DFT results

Q: What does r2SCAN+rVV10 give for Cu5Ti2I13 (P1, no. 1)?
A: The formation energy is -0.48 eV per atom.

Task: estimate the r2SCAN+rVV10 result for K2Cu2ThS4 (C2/m, no. 12).
Answer: formation energy -1.43 eV per atom

Task: estimate the hybrid DFT (HSE06) result for chalcopyrite Ga0.5Al0.5As.
Answer: formation energy -0.53 eV per atom

Q: What does DFT (r2SCAN) give for güggenite (Cu2MgO3)?
A: The formation energy is -1.47 eV per atom.

Task: estimate the DFT (r2SCAN) result for LiMnCrCl6 (R3, no. 146).
Answer: formation energy -1.63 eV per atom

Task: estimate the r2SCAN+rVV10 result for KThCl3F2 (Pnma).
Answer: formation energy -3.14 eV per atom

Q: What does DFT (r2SCAN) give for Li4PdO4 (Pc)?
A: The formation energy is -1.56 eV per atom.

Task: estimate the hybrid DFT (HSE06) result for LiZnHB2O5 (P1, no. 1).
Answer: formation energy -2.07 eV per atom

Q: What does DFT (r2SCAN) give for Rb2MnBr5 (P4/mmm, no. 123)?
A: The formation energy is -1.51 eV per atom.

Q: What does DFT (r2SCAN) give for Li2BeO2 (C2/c, no. 15)?
A: The formation energy is -2.35 eV per atom.

Task: estimate the r2SCAN+U result for NiMnSnO4 (Imma).
Answer: formation energy -1.65 eV per atom

Task: estimate the r2SCAN+U result for ZnCoF5 (C2/c, no. 15) (non-spin-polarized).
Answer: formation energy -2.23 eV per atom

Task: estimate the DFT (r2SCAN) result for Cs2CdPdF6 (I4/mmm, no. 139).
Answer: formation energy -2.39 eV per atom

Task: estimate the DFT (r2SCAN) result for LiAuF4 (P4_2/m, no. 84).
Answer: formation energy -1.87 eV per atom

Task: estimate the DFT-PBE result for ZrVAs (I4/mmm, no. 139).
Answer: formation energy -0.85 eV per atom

Q: What does DFT-PBE give for LiBO2 (I-42d, no. 122)?
A: The formation energy is -2.38 eV per atom.
In experiments on LiBO2 (monoclinic, P21/c), the formation enthalpy is -1019.2 kJ/mol (298 K).